First-principles data

| compound | symmetry | system | method | remark | ⁷Li isotropic hyperfine coupling constant [MHz] | dipolar HFCC A_dip of ⁷Li (A∥ = A_iso + 2A_dip) [MHz] | e²qQ/h for ⁷Li [MHz] | spin-up minus spin-down electron count in the atom's Voronoi cell [electrons] |
|---|---|---|---|---|---|---|---|---|
| monoclinic InGaZnO₄ | No. 10 | complex formed by nitrogen replacing oxygen and lithium replacing zinc, Ga and Zn ordered in rows, charge +1, spin 1/2, on the O site with 2 Ga and 2 Zn at a mean 2.03 Å, about C1 symmetry, nucleus: Li with 4 O at 1.85 to 2.05 Å, part of the defect, 3.1 Å from the atom with the most spin | r2SCAN on HSE06 geometries | this charge is never the stable one | -0.04 | 0.61 | -0.11 | 0.000 |